Computed values

formula; symmetry; case; theory; remark; ΔE_sub [eV]
Sr2Cu3O5; Cmmm; lithium on the copper site (Li_Cu) (site 1 of 2), 1 in 12; GAM; doubtful: it includes the strain energy of another functional's geometry; -1.8